DFT results

| compound | space group | system | functional | remark | result |
|---|---|---|---|---|---|
| AlAs (aluminum arsenide) | - | Co interstitial defect | r²SCAN | this charge state isn't settled | distance between Co and its nearest neighbor As in the 0 charge state 2.37 Å |
| GaAs (gallium arsenide) | - | Co interstitial defect | DD-RSH-CAM | - | distance between Co and its nearest neighbor As in the +2 charge state 2.51 Å; distance between Co and its nearest neighbor Ga in the +1 charge state 2.56 Å |
| indium aluminum arsenide In₃AlAs₄ | P4̄3m, #215 | Co substituting for In, an ordered alloy | HSE06 | this charge state isn't settled | distance between Co and its nearest neighbor As in the -1 charge state 2.46 Å; Co dopant offset from the lattice site at q = -1 0.00 Å |
| c-boron arsenide | - | Co substituting for B | r²SCAN | this charge state isn't settled | distance between Co and its nearest neighbor As in the -1 charge state 2.20 Å; Co dopant offset from the lattice site at q = -1 0.02 Å |